Calculated properties

Formula & Space group & Case & Functional & Result & experiment \\
\hline
NaLiAu2Ge2 & Imm2 & (100) biaxial strain, ε = +1.6% & r2SCAN & density of states N(E) averaged over approximately E_F ± 0.2 eV 0.254 states/eV per atom; strain-induced change in total energy 1.673 meV/atom; direction-averaged in-plane stress σ_ip (positive for tension) 0.947 GPa & - \\
Cd2PdIn & F-43m & - & PBEsol & density of states N(E) averaged over approximately E_F ± 0.2 eV 0.247 states/eV per atom; mean Fermi velocity ⟨v_F⟩ 11.98 10⁵ m/s & - \\
Mn2P & P-62m & - & PW91 & density of states N(E) averaged over approximately E_F ± 0.2 eV 0.904 states/eV per atom; spin polarization P close to the Fermi level 56.20 %; largest local spin magnetic moment μ_spin 2.937 μB & ordered moment 0.02 μB (hexagonal, for Mn, 4.2 K, Mn I site) \\
PdNi & R-3m & under biaxial strain of +2% in the (0001) plane, other dimensions fixed & LDA & density of states N(E) averaged over approximately E_F ± 0.2 eV 1.665 states/eV per atom; mean Fermi velocity ⟨v_F⟩ 2.818 10⁵ m/s; spin polarization P close to the Fermi level -73.09 %; largest local spin magnetic moment μ_spin 0.772 μB; strain-induced change in total energy 14.80 meV/atom; direction-averaged in-plane stress σ_ip (positive for tension) 9.287 GPa & - \\
HfTaN2 & R3m & - & PBEsol & density of states N(E) averaged over approximately E_F ± 0.2 eV 0.436 states/eV per atom; mean Fermi velocity ⟨v_F⟩ 5.178 10⁵ m/s; Drude plasma energy ħω_p averaged over directions 5.108 eV; bare in-plane plasma frequency ω_p,ab 4.931 eV; free-carrier plasma energy in the c direction 5.445 eV; directionally averaged resistivity–mean free path product 11.29 10⁻¹⁶ Ω m² & - \\
NbSi3C4 & P3m1 & - & PBEsol & density of states N(E) averaged over approximately E_F ± 0.2 eV 0.325 states/eV per atom & - \\
SnSi2 & I4/mmm & - & PBEsol & density of states N(E) averaged over approximately E_F ± 0.2 eV 0.456 states/eV per atom; mean Fermi velocity ⟨v_F⟩ 12.51 10⁵ m/s; relative energy vs. the P-3m1 polymorph 120.8 meV/atom & - \\
cubic perovskite BaRuO3 & Pm-3m & - & PBE & density of states N(E) averaged over approximately E_F ± 0.2 eV 0.443 states/eV per atom; spin polarization P close to the Fermi level -5.69 %; largest local spin magnetic moment μ_spin 1.463 μB & - \\